Calculations on C7Cs2N10 (space group P1) with r2SCAN+rVV10 yield a G of 14 GPa and a tensile modulus of 35.4 GPa. Calculations on ramsdellite TiO2 (space group Pnma) with r2SCAN+rVV10 yield a G of 62 GPa and a tensile modulus of 152 GPa. As measured, TiO2 (P42/mnm) has a shear modulus of 111.5 GPa (polycrystal, 298 K, density 4250 kg/m3, read from graph). As measured, TiO2 (tetragonal) has a Young's modulus of 280 GPa. With r2SCAN, we obtain for tantalum chromium beryllium phosphide (Ta3Cr3BeP2) (space group P-62m) a G of 123.2 GPa and a tensile modulus of 313 GPa. With r2SCAN, we obtain for LuPtC2 (space group Amm2) a G of 75 GPa and a tensile modulus of 196 GPa. With r2SCAN, we obtain for CoNiGa2Ge (space group P3m1) a G of 74 GPa and a tensile modulus of 191 GPa. With r2SCAN, we obtain for ScGa2 intermetallic (space group Cmmm) a G of 60 GPa and a tensile modulus of 144 GPa. With r2SCAN, we obtain for gadolinium titanium germanide (GdTiGe) (space group I4/mmm) a G of 57 GPa and a tensile modulus of 141 GPa. Calculations on thorium manganese boride (ThMnB4) (space group Cmmm) with r2SCAN yield a G of 163 GPa and a tensile modulus of 372 GPa. Calculations on technetium nitride (Tc3N2) (space group P3m1) with r2SCAN yield a G of 148 GPa and a tensile modulus of 388 GPa. Calculations on weissbergite (TlSbS2) (space group P-1) with r2SCAN yield a G of 8 GPa and a tensile modulus of 21 GPa. Calculations on F2Li6MgMoO6 (space group Immm) with r2SCAN yield a G of 69 GPa and a tensile modulus of 169 GPa. With r2SCAN, we obtain for B4CO4 (space group Cc) a G of 230.3 GPa and a tensile modulus of 537 GPa.